DFT results

* low-density a-InGaZnO4 (ρ = 5.24 g/cm³), Ga atom (bonded to 4 O; 3.16 Å from the defect) at an O vacancy holding one H (charge -1; as H on metal; the missing O was bonded to 2 Ga and 1 Zn; nearest metals Ga at 2.0 Å, Ga at 2.2 Å, In at 2.6 Å, Zn at 2.6 Å and Ga at 3.3 Å): r2SCAN (remark: not checked against measurements; a learned potential made the glass; it may ionize in a larger cell; metals trap two of the electrons, and in HSE06 such forms are almost never as stable as charge +1; without the cell's charged background, about 0.2 eV higher per unit of positive charge; with the core hole its sign may differ) Ga 1s BE shift (initial state only) vs. mean Ga BE of the defect-free film 0.06 eV, Ga 1s binding energy shift in the initial-state approximation, relative to the same atom without the defect -0.03 eV